DFT results

Crystal	Space group	Case	Theory	Remark	Result
adsorbed CoCl on CoAl(110) (mixed Al/Co termination, C2H5 precoverage 5.5 nm⁻²)	-	cell cross-section 0.91 nm^2	r²SCAN+rVV10//rev-vdW-DF2	the same calculation in rev-vdW-DF2 missed its lab check on clean surfaces; the energy of spin polarization is rev-vdW-DF2's; the program warned about an electronic state; the search may have missed a lower arrangement of the layer; the slab's lower magnetic state isn't used	energy of formation from Co(s), HCl(g) and H2(g) -0.23 eV
p(2×1)-O/Mo(110) (0.5 ML, threefold hollow)	-	surface Mo atom (bonded to 2 O and 10 Mo, and to N of the adsorbate; 1.0 Å below the adsorbate-free surface's top heavy atom) beside reacted Hf(NEtMe)4 (split into C9H24HfN3 (on Mo and O) and C3H8N (on Mo)), coverage = 0.55/nm2	r²SCAN on r²SCAN+rVV10 geometries	other products may be lower	initial-state Bader charge of Mo (no core hole) 0.83 e; QTAIM charge of Mo in the presence of the core hole, including the hole's charge 0.36 e
non-crystalline In-Ga oxide of metal composition In:Ga = 1:2	-	In atom (bonded to 6 O; 2.95 Å from the defect) at interstitial H (charge -1; as H on metal; nearest metals Ga at 1.6 Å, In at 2.1 Å, Ga at 2.8 Å, Ga at 2.8 Å and Ga at 2.8 Å)	LAK on r²SCAN geometries	such values missed their lab check, which had only other elements; a learned potential made the glass; usually not the lowest form at this charge	nuclear quadrupole interaction constant C_Q(¹¹⁵In) -284 MHz
CaF2	Fm-3m	Au on Ca's site	r²SCAN with HSE06 band edges	spin-orbit coupling matters here, and is left out; less sure for a partly filled d or f shell; the host's gap may be too narrow; this method missed its lab check	transition level ε(1+/0) measured from the VBM 2.71 eV; transition level ε(1+/0) measured down from the CBM 6.73 eV; transition level ε(0/1−) measured from the VBM 4.37 eV; transition level ε(0/1−) measured down from the CBM 5.08 eV
amorphous In-Ga-Zn-O (In:Ga:Zn = 1:2:1)	-	Ga atom (bonded to 4 O; to 5 O without the defect; 2.26 Å from the defect) at an O vacancy (charge +2; the missing O was bonded to 1 In and 3 Ga; nearest metals In at 2.0 Å, Ga at 2.3 Å, Ga at 2.3 Å, Ga at 2.6 Å and Ga at 3.4 Å)	r2SCAN meta-GGA	such values missed their lab check; a learned potential made the glass; includes a lasting rearrangement of the glass	⁷¹Ga quadrupole coupling constant (C_Q) 16.4 MHz; η (EFG) 0.41
ferroelectric orthorhombic HfO2	-	Ti-on-Hf substitution, charge +1, spin 1/2, about C1 symmetry, nucleus: Hf with 7 O at 2.02 to 2.22 Å, 3.16 Å from the atom with the most spin	HSE06 hybrid DFT	hardly checked against measurements for such a metal; a lower, rearranged state exists; the electron may be partly the host's own; the isotropic part lacks core polarization	isotropic hyperfine coupling constant of ¹⁷⁷Hf -5.08 MHz; ¹⁷⁷Hf anisotropic hyperfine parameter b (A∥ = a + 2b) 0.18 MHz
non-crystalline In-Zn oxide of metal composition In:Zn = 1:3	-	Zn atom (bonded to 4 O; to 5 O without the defect; 2.28 Å from the defect) at an O vacancy (charge +2; the missing O was bonded to 1 In and 3 Zn; nearest metals Zn at 2.3 Å, In at 2.3 Å, Zn at 2.6 Å, Zn at 2.7 Å and Zn at 2.7 Å)	r2SCAN meta-GGA	not checked against measurements; a learned potential made the glass; without the cell's charged background, about 0.2 eV higher per unit of positive charge; with the core hole its sign may differ	initial-state chemical shift of the Zn 1s binding energy from its mean in the defect-free film -0.07 eV; initial-state Zn 1s core-level binding energy shift relative to the same atom in the defect-free structure 0.41 eV
Sb substituting for Si close to the interface of SiO2 with the polar 4H-SiC surfaces	-	within the 4H-SiC layer, 1.3 Å from its C-polar (000-1) face adjoining SiO2 at interface 2, site bonded to 4 C	HSE06 hybrid DFT	one site in one model; includes a wider rearrangement of the stack; not converged with the cell's size; this method missed its lab check	spacing of the (q/q−1) and (q+1/q) charge transition levels, U_eff = ε(q/q−1) − ε(q+1/q), at q = 0 -2.87 eV
rutile TiO2	No. 136	Zr-on-Ti substitution	r2SCAN meta-GGA	this charge state isn't settled	Bader charge of the Zr atom in charge state +2 2.70 e
clean (10-10) facet of AlN	-	ordered monolayer of the phosphonic acid C11H26NO3P (R-PO(OH)2 → RPO3H* + H*, R = 11-aminoundecyl, H* on a surface anion)	optB88-vdW on rev-vdW-DF2 geometries	this kind of calculation missed its lab check; at one density or more, protons moved, so the layer isn't quite the equation's product; at one density or more, the molecules pull a cation off the surface, and may etch it	most stable coverage by energy per molecule (among 2.59, 3.24 and 4.32) 3.24 molecules/nm²
4H-SiC	P63mc	O on C's site next to Sc on Si's site, 4H polytype, charge -1, on the C site with 4 Si at 1.88 to 1.90 Å and the Si site with 4 C at 1.88 to 1.89 Å, atom: Si with 1 O at 1.67 Å and 3 C at 1.84 to 1.89 Å, 1.7 Å from the defect	r²SCAN ΔSCF	such values missed their lab check; the frozen core may make Si's shifts 10 to 20% too large	Si 2p core-level shift relative to the same site in the perfect crystal 0.48 eV; Si 2p BE shift referenced to the mean over Si sites in the pristine host 0.46 eV; initial-state Si 2p binding-energy shift with respect to the corresponding site in the pristine crystal 0.33 eV; final-state term of the Si 2p CLS (referenced to the equivalent site in the defect-free bulk) 0.15 eV
amorphous In-Zn oxide (In:Zn = 1:5)	-	Zn atom (bonded to 5 O; 3.97 Å from the defect) at an O vacancy holding two H (charge +2; as one H on metal and a hydroxyl; the missing O was bonded to 2 In and 2 Zn; nearest metals Zn at 1.8 Å, In at 2.4 Å, In at 2.4 Å, Zn at 2.8 Å and Zn at 3.6 Å)	LAK on r²SCAN geometries	such values missed their lab check; a learned potential made the glass	C_Q(⁶⁷Zn) 6.3 MHz
SiCl2SiCl3 adsorbed on the TiSi2 (131) facet terminated by silicon and titanium (C54 structure, a axis shortest, c axis longest)	-	-	RPBE//rev-vdW-DF2	the same calculation in rev-vdW-DF2 missed its lab check; some starts fell apart, so it may be short-lived	ΔE_form with HCl, SiH4 and H2 gases as the energy reference -4.45 eV
Sb_3 adsorbed on bare NiSi(010) in the Pnma setting with b as the shortest cell edge	-	energetically lowest form found, including reactive binding to the surface	RPBE	the same calculation in r2SCAN+rVV10 missed its lab check; may include a change of the surface itself; it reacts with the surface, and a lower structure may well be missing; the thin slab distorts; the surface is metastable, as it has a lower form	cluster binding energy per atom vs. separated adatoms on the surface (positive = bound) -0.17 eV
HF-mediated Si–O bond hydrolysis in Si(OH)2F–OSi(OH)3 (SiO2 cluster model) in water	-	explicit solvation by 3 further H2O, 1 mol dm⁻³ etchant, by an associative mechanism	LC-ωPBE-D3(BJ)/SMD//B3LYP-D4	this method missed its lab check; the change with temperature is unreliable	per-bond log10 TST rate (rate in s⁻¹) for 1 M etchant at T = 80 °C 1.8
Si3Ge (P-4m2) with Ti on 6.25% of the Ge sites (7.5×10²⁰ cm⁻³)	-	ordered alloy, periodic array of neutral dopants, at the undoped r2SCAN lattice	r2SCAN meta-GGA	not checked against measurements	average relative lattice constant change expected on relaxing the supercell 0.197 %; c-axis strain εc for an unconstrained cell 0.356 %; strain normal to the c axis if the cell were allowed to relax 0.118 %; lattice strain Δa/a0 normalised by the number of dopant atoms per unit volume 2.62 Å³; computed bandgap variation arising from impurity-induced lattice strain alone 0.001 eV